| compound | space group | method | remark | result | experiment |
|---|---|---|---|---|---|
| orthorhombic ZnSiN2 | Pna21 | HSE | - | electronic contribution to the dielectric constant 4.61; real part of the refractive index 2.15; n_max − n_min 0.036; reflectance in the transparent region below the gap 0.133; electronic dipole polarizability 5.36 Å³ per formula unit | ZnSiN2 (Pna21): refractive index 2.205 (film, at 676.4 nm, along c, TE max guided mode, assumed to be n_z) |
| hexagonal W3MoTe8 | No. 187 | r²SCAN + spin-orbit coupling | The undoped crystal's own electrons and holes change the coefficient by 10 μV/K or more up to 10¹⁸ per cm³ at 600 K and up to 10¹⁹ at 900 K, and the second set's often at heavier doping and lower temperature too. Those values hang on the gap, and on giving electrons and holes the same relaxation time. r2SCAN usually makes a gap too narrow | ni at 600 K 1.2e+17 per cm³; ni at 900 K 2.6e+18 per cm³ | - |